First-principles data

formula & space group & case & functional & calculated minimum direct band gap [eV] \\
\hline
FrAgS & Cmcm & (100) surface, 10.7 Å film & LDA & 1.519 \\